We ran r²SCAN on intermetallic TaCr5 [Cmmm, no. 65] and found that its ΔHf is 0.27 eV per atom.

When Ag2CdSnS3Se [Cm, no. 8] is calculated with PBEsol+D3 (remark: doubtful: it includes the strain energy of another functional's geometry), the ΔHf is -0.36 eV per atom.

We ran r2SCAN+D3(BJ)-ATM+SOC on HfTaSnSe6 [Cm] (remark: doubtful: it includes the strain energy of another functional's geometry) and found that its ΔHf is -0.94 eV per atom.

When Hf3NbN4 [R-3m] is calculated with PET-OMat-S (machine-learned potential), the ΔHf is -1.61 eV per atom.

We ran MS2 on RaI3Br [P1, no. 1] (remark: doubtful: it includes the strain energy of another functional's geometry) and found that its ΔHf is -1.34 eV per atom.

We ran r²SCAN on intermetallic Ba5CaMg4 [P4/mmm, no. 123] and found that its ΔHf is -0.03 eV per atom.

When RhPd2In6 [P-3m1] is calculated with HSE06 (remark: doubtful: it includes the strain energy of another functional's geometry), the ΔHf is -0.51 eV per atom.

When the lanthanum bismuth selenide La3BiSe2 [P-3m1, no. 164] is calculated with r2SCAN+D3(BJ)-ATM, the ΔHf is -1.94 eV per atom.